crystal & symmetry & system & method & bulk modulus [GPa] \\
\hline
Sr2ZnGa & R3m & - & PET-OMat-S (machine-learned potential) & 20 \\
AuNi2Ta2 & P4/mbm, no. 127 & - & SevenNet-l3i5 (machine-learned potential) & 210 \\
AlCuAgSc & F-43m, no. 216 & - & DFT (PBEsol) & 112 \\
BiCuCs2Cl6 & I4/mmm, no. 139 & using the Cs2CuAuCl6 cell parameters & r2SCAN meta-GGA & 35 \\
SnFe5 & P4/mmm, no. 123 & - & r2SCAN meta-GGA & 128 \\
Fe2Au5Si & Pbam & on the lattice of Fe2Rh5Si & MACE-MPA-0 (machine-learned potential) & 284 \\
Al2GaZr & P4/mmm, no. 123 & - & HSEsol+SOC & 112 \\
Ga2Cu2Eu & P4/nmm, no. 129 & - & MACE-MPA-0 (machine-learned potential) & 65 \\
SiGe & Pmma, no. 51 & - & DFT-LDA & 80 \\
Cr2InAlO8 & P-3m1, no. 164 & using the ScInCr2O8 cell parameters & r2SCAN meta-GGA & 26 \\
Ni6UGe6 & P6/mmm, no. 191 & - & SevenNet-l3i5 (machine-learned potential) & 136 \\
NbTaMn & P3m1, no. 156 & - & DFT (PBEsol) & 216 \\
MgSr2BaTe4 & P2/m, no. 10 & - & DFT (PBEsol) & 37 \\
MoTiBa2O6 & Fm-3m, no. 225 & - & r2SCAN meta-GGA & 184 \\
CoFe2 & I4/mmm, no. 139 & - & r2SCAN meta-GGA & 195 \\
MgIn2SeSTe2 & Pc & - & MACE-MPA-0+D3(BJ) (machine-learned potential) & 32 \\
AlFe3B4 & Pmmm, no. 47 & - & PET-OMat-S (machine-learned potential) & 219 \\
AgPd4La & F-43m, no. 216 & - & HSE06 hybrid DFT & 117 \\
SrZnSi2O6 & R-3 & - & DFT (PBEsol) & 131 \\
NiFe4Ti5 & P4/mmm, no. 123 & - & r2SCAN meta-GGA & 199 \\
Ag2MgSiS2Se2 & C2, no. 5 & - & DFT (PBEsol) & 61 \\
GaIn3P3Sb & Amm2, no. 38 & - & HSE06 hybrid DFT & 65 \\
Co3PdSc4 & R-3m, no. 166 & - & MACE-MPA-0 (machine-learned potential) & 118 \\
IrGe & Pnma, no. 62 & - & HSE06 hybrid DFT & 183 \\
ZrCu4Al8 & I4/mmm & - & PET-OMat-S (machine-learned potential) & 110 \\
Ba2MnTeO6 & Fm-3m & - & r2SCAN meta-GGA & 131 \\
HgZn4S2Te3 & Cm, no. 8 & - & MACE-MPA-0 (machine-learned potential) & 46 \\
ZnLi2GeSe4 & Pmn2_1, no. 31 & - & PET-OMAD-S (machine-learned potential) & 37 \\
MoWVSe6 & P3m1, no. 156 & using the NbWMoSe6 cell parameters & r2SCAN+rVV10 & 43 \\
AlCu2Ca & R-3m, no. 166 & - & DFT-LDA & 65 \\
Ni6CrY & P4/mmm, no. 123 & - & PET-OMat-S (machine-learned potential) & 144 \\
YCo2Al2 & I4/mmm & - & r2SCAN meta-GGA & 126 \\